DFT results

1. rutile-type molybdenum(IV) oxide(001) surface, 5.4 Å film: rVV10 E<sub>vac</sub> − E<sub>F</sub> 4.56 eV; vs experiment: MoO2 (P21/c): work function 5.9 eV (photoemission spectroscopy)
2. CaGe2 (P63mc), (11-20) surface, 6.0 Å film: PBE E<sub>vac</sub> − E<sub>F</sub> 3.48 eV
3. orthorhombic NiSi (nickel monosilicide) (Pmmn, no. 59), (010)-oriented surface, 4.9 Å film: PBEsol E<sub>vac</sub> − E<sub>F</sub> 4.71 eV; vs experiment: NiSi (Pnma): work function 4.82 eV
4. W2B (I4/mcm), (101) surface, 7.2 Å film: LDA E<sub>vac</sub> − E<sub>F</sub> 4.34 eV
5. BaSi (barium monosilicide), (100) surface slab, about 7 Å thick, with Ca for the outermost Ba: vdW-DF-cx E<sub>vac</sub> − E<sub>F</sub> 2.77 eV
6. trigonal RhPd<sub>2</sub>(0001) surface (P-3m1, no. 164), 13.5 Å film: r2SCAN E<sub>vac</sub> − E<sub>F</sub> 5.06 eV
7. SnGeH, 2D sheet, with Cl for the outermost H: LDA (remark: doubtful) E<sub>vac</sub> − E<sub>F</sub> 6.43 eV
8. hexagonal MoAs (molybdenum monoarsenide) (P6<sub>3</sub>/mmc, no. 194), (11-20)-oriented surface, 8.3 Å film: LDA E<sub>vac</sub> − E<sub>F</sub> 4.98 eV
9. trigonal PtNiAl<sub>3</sub>(11-20) surface (P3m1, no. 156), 8.3 Å film: PBEsol E<sub>vac</sub> − E<sub>F</sub> 4.57 eV
10. trigonal Ba<sub>2</sub>TiNbS<sub>6</sub>(10-10) surface (P-3m1, no. 164), 17.5 Å film: PBEsol E<sub>vac</sub> − E<sub>F</sub> 3.75 eV
11. monoclinic Li<sub>4</sub>NiPdAs<sub>4</sub>(100) surface (C2/m, no. 12), 6.3 Å film: r2SCAN E<sub>vac</sub> − E<sub>F</sub> 3.31 eV
12. tetragonal SrCu<sub>2</sub>Sb<sub>2</sub>(100) surface (P4/nmm, no. 129), 6.8 Å film: r2SCAN E<sub>vac</sub> − E<sub>F</sub> 4.14 eV